DFT-r2SCAN gives Fe3Ge2 (space group P-6m2) an imaginary part of the interband dielectric function at 0.5 eV of 34, an imaginary part of the interband dielectric function at 0.75 eV of 26, an imaginary part of the interband dielectric function at 1 eV of 30, an imaginary part of the interband dielectric function at 1.25 eV of 26, an imaginary part of the interband dielectric function at 1.5 eV of 24 and an imaginary part of the interband dielectric function at 2 eV of 23.
DFT-r2SCAN predicts that monoclinic In3 Sn2 Sr2 (space group C2/m, #12) has an imaginary part of the interband dielectric function at 0.5 eV of 70, an imaginary part of the interband dielectric function at 0.75 eV of 49, an imaginary part of the interband dielectric function at 1 eV of 43, an imaginary part of the interband dielectric function at 1.25 eV of 34, an imaginary part of the interband dielectric function at 1.5 eV of 25 and an imaginary part of the interband dielectric function at 2 eV of 22.
DFT-r2SCAN predicts that tetragonal Ca4 Pd1 Zn1 (space group P4/mmm, #123) has an imaginary part of the interband dielectric function at 3 eV of 3.9 and an imaginary part of the interband dielectric function at 5 eV of 3.5.
DFT-r2SCAN gives tetragonal Ag2 Mg1 Rh1 (space group P4/mmm, #123) an imaginary part of the interband dielectric function at 0.5 eV of 25, an imaginary part of the interband dielectric function at 0.75 eV of 17, an imaginary part of the interband dielectric function at 1 eV of 19, an imaginary part of the interband dielectric function at 1.25 eV of 19, an imaginary part of the interband dielectric function at 1.5 eV of 22 and an imaginary part of the interband dielectric function at 2 eV of 18.
DFT-r2SCAN predicts that monoclinic Pt1 Sn1 Y2 (space group P2<sub>1</sub>/m, #11) has an imaginary part of the interband dielectric function at 3 eV of 7.8 and an imaginary part of the interband dielectric function at 5 eV of 9.9.
DFT-r2SCAN predicts that hexagonal B4 Sc1 W1 (space group P6/mmm, #191) has an imaginary part of the interband dielectric function at 0.5 eV of 32, an imaginary part of the interband dielectric function at 0.75 eV of 28, an imaginary part of the interband dielectric function at 1 eV of 23, an imaginary part of the interband dielectric function at 1.25 eV of 19, an imaginary part of the interband dielectric function at 1.5 eV of 19 and an imaginary part of the interband dielectric function at 2 eV of 19.
DFT-r2SCAN predicts that Y3IrGa3Sn2 (space group P-62m) has an imaginary part of the interband dielectric function at 0.5 eV of 14, an imaginary part of the interband dielectric function at 0.75 eV of 7.6, an imaginary part of the interband dielectric function at 1 eV of 9.3, an imaginary part of the interband dielectric function at 1.25 eV of 13, an imaginary part of the interband dielectric function at 1.5 eV of 20 and an imaginary part of the interband dielectric function at 2 eV of 23.
DFT-r2SCAN gives monoclinic Au1 Cu1 Si2 (space group P2/m, #10) an imaginary part of the interband dielectric function at 3 eV of 15 and an imaginary part of the interband dielectric function at 5 eV of 8.8.
DFT-r2SCAN predicts that orthorhombic Ni6 Ta1 W1 (space group Pmm2, #25) has an imaginary part of the interband dielectric function at 3 eV of 29 and an imaginary part of the interband dielectric function at 5 eV of 11.
DFT-r2SCAN predicts that orthorhombic As2 Ba1 Ni1 (space group Cmcm, #63) has an imaginary part of the interband dielectric function at 3 eV of 8.6 and an imaginary part of the interband dielectric function at 5 eV of 7.1.
DFT-r2SCAN gives cubic Ir1 Mn4 Mo1 (space group F-43m, #216) an imaginary part of the interband dielectric function at 0.5 eV of 86, an imaginary part of the interband dielectric function at 0.75 eV of 65, an imaginary part of the interband dielectric function at 1 eV of 44, an imaginary part of the interband dielectric function at 1.25 eV of 50, an imaginary part of the interband dielectric function at 1.5 eV of 50 and an imaginary part of the interband dielectric function at 2 eV of 37.
DFT-r2SCAN gives tetragonal In1 Ru2 Zr3 (space group P4/mmm, #123) an imaginary part of the interband dielectric function at 0.5 eV of 38, an imaginary part of the interband dielectric function at 0.75 eV of 35, an imaginary part of the interband dielectric function at 1 eV of 44, an imaginary part of the interband dielectric function at 1.25 eV of 33, an imaginary part of the interband dielectric function at 1.5 eV of 41 and an imaginary part of the interband dielectric function at 2 eV of 26.
DFT-r2SCAN gives tetragonal Ca2 In1 Rh4 Sn3 (space group P-4m2, #115) an imaginary part of the interband dielectric function at 0.5 eV of 90, an imaginary part of the interband dielectric function at 0.75 eV of 54, an imaginary part of the interband dielectric function at 1 eV of 34, an imaginary part of the interband dielectric function at 1.25 eV of 26, an imaginary part of the interband dielectric function at 1.5 eV of 21 and an imaginary part of the interband dielectric function at 2 eV of 13.
DFT-r2SCAN gives cubic Ir3 Sn7 (space group Im-3m, #229) an imaginary part of the interband dielectric function at 3 eV of 28 and an imaginary part of the interband dielectric function at 5 eV of 16.
DFT-r2SCAN gives orthorhombic As5 Sc1 Zr4 (space group Immm, #71) an imaginary part of the interband dielectric function at 0.5 eV of 50, an imaginary part of the interband dielectric function at 0.75 eV of 17, an imaginary part of the interband dielectric function at 1 eV of 11, an imaginary part of the interband dielectric function at 1.25 eV of 8.5, an imaginary part of the interband dielectric function at 1.5 eV of 8.2 and an imaginary part of the interband dielectric function at 2 eV of 9.1.
DFT-r2SCAN predicts that YRu2BC (space group Cmcm) has an imaginary part of the interband dielectric function at 0.5 eV of 63, an imaginary part of the interband dielectric function at 0.75 eV of 39, an imaginary part of the interband dielectric function at 1 eV of 33, an imaginary part of the interband dielectric function at 1.25 eV of 27, an imaginary part of the interband dielectric function at 1.5 eV of 29 and an imaginary part of the interband dielectric function at 2 eV of 23.
DFT-r2SCAN gives monoclinic Al3 In1 Pt2 Sc2 (space group Cm, #8) an imaginary part of the interband dielectric function at 0.5 eV of 43, an imaginary part of the interband dielectric function at 0.75 eV of 29, an imaginary part of the interband dielectric function at 1 eV of 23, an imaginary part of the interband dielectric function at 1.25 eV of 31, an imaginary part of the interband dielectric function at 1.5 eV of 29 and an imaginary part of the interband dielectric function at 2 eV of 18.
DFT-r2SCAN predicts that trigonal In6 Pd1 Sr2 (space group P-3m1, #164) has an imaginary part of the interband dielectric function at 0.5 eV of 82, an imaginary part of the interband dielectric function at 0.75 eV of 70, an imaginary part of the interband dielectric function at 1 eV of 55, an imaginary part of the interband dielectric function at 1.25 eV of 34, an imaginary part of the interband dielectric function at 1.5 eV of 23 and an imaginary part of the interband dielectric function at 2 eV of 12.
DFT-r2SCAN predicts that rhombohedral As1 P3 Sc8 Te4 (space group R-3m, #166) has an imaginary part of the interband dielectric function at 3 eV of 9.0 and an imaginary part of the interband dielectric function at 5 eV of 9.0.
DFT-r2SCAN gives hexagonal Cu3 Eu1 Pd2 (space group P6/mmm, #191) an imaginary part of the interband dielectric function at 0.5 eV of 67, an imaginary part of the interband dielectric function at 0.75 eV of 46, an imaginary part of the interband dielectric function at 1 eV of 32, an imaginary part of the interband dielectric function at 1.25 eV of 30, an imaginary part of the interband dielectric function at 1.5 eV of 21 and an imaginary part of the interband dielectric function at 2 eV of 14.
DFT-r2SCAN predicts that cubic dysprosium dialuminide (space group Fd-3m, #227) has an imaginary part of the interband dielectric function at 3 eV of 16 and an imaginary part of the interband dielectric function at 5 eV of 6.3.
DFT-r2SCAN gives orthorhombic Ga2 Pd1 Rh3 (space group Pmc2<sub>1</sub>, #26) an imaginary part of the interband dielectric function at 3 eV of 12 and an imaginary part of the interband dielectric function at 5 eV of 6.3.
DFT-r2SCAN gives Ta3Cr (space group P4/mmm) an imaginary part of the interband dielectric function at 3 eV of 20 and an imaginary part of the interband dielectric function at 5 eV of 14.
DFT-r2SCAN gives monoclinic Ag2 Au1 Ba2 (space group C2/m, #12) an imaginary part of the interband dielectric function at 0.5 eV of 52, an imaginary part of the interband dielectric function at 0.75 eV of 34, an imaginary part of the interband dielectric function at 1 eV of 25, an imaginary part of the interband dielectric function at 1.25 eV of 20, an imaginary part of the interband dielectric function at 1.5 eV of 16 and an imaginary part of the interband dielectric function at 2 eV of 9.8.
DFT-r2SCAN gives Au4Al2Sn (space group R-3m) an imaginary part of the interband dielectric function at 0.5 eV of 103, an imaginary part of the interband dielectric function at 0.75 eV of 66, an imaginary part of the interband dielectric function at 1 eV of 58, an imaginary part of the interband dielectric function at 1.25 eV of 59, an imaginary part of the interband dielectric function at 1.5 eV of 46 and an imaginary part of the interband dielectric function at 2 eV of 25.
DFT-r2SCAN predicts that rhombohedral F3 Nb2 O3 (space group R-3m, #166) has an imaginary part of the interband dielectric function at 3 eV of 0.84 and an imaginary part of the interband dielectric function at 5 eV of 1.3.
DFT-r2SCAN predicts that ZrTiZnIn (space group P4mm) has an imaginary part of the interband dielectric function at 0.5 eV of 50, an imaginary part of the interband dielectric function at 0.75 eV of 43, an imaginary part of the interband dielectric function at 1 eV of 34, an imaginary part of the interband dielectric function at 1.25 eV of 26, an imaginary part of the interband dielectric function at 1.5 eV of 21 and an imaginary part of the interband dielectric function at 2 eV of 16.
DFT-r2SCAN predicts that tetragonal C2 Ca1 Ru2 (space group I4/mmm, #139) has an imaginary part of the interband dielectric function at 3 eV of 10 and an imaginary part of the interband dielectric function at 5 eV of 6.2.
DFT-r2SCAN gives tetragonal Ag1 Au1 Fe1 Pd1 (space group P4mm, #99) an imaginary part of the interband dielectric function at 3 eV of 11 and an imaginary part of the interband dielectric function at 5 eV of 5.0.
r2SCAN+rVV10 gives tetragonal As3 O2 Sr6 (space group I4/mmm, #139) an imaginary part of the interband dielectric function at 3 eV of 1.9 and an imaginary part of the interband dielectric function at 5 eV of 6.8.
DFT-r2SCAN predicts that La2CdIn5 (space group I4/mmm) has an imaginary part of the interband dielectric function at 3 eV of 6.3 and an imaginary part of the interband dielectric function at 5 eV of 8.1.
DFT-r2SCAN gives tetragonal Cu1 Ni2 Rh1 (space group I4/mmm, #139) an imaginary part of the interband dielectric function at 3 eV of 12 and an imaginary part of the interband dielectric function at 5 eV of 4.6.